When the Nb-Ag-Au-In compound Nb2AgAuIn2 in Amm2 is calculated with TM (remark: doubtful: it includes the strain energy of another functional's geometry), the ΔE_mix vs. P63/mmc NbAuIn and P63/mmc NbAgIn is 0.823 meV atom⁻¹.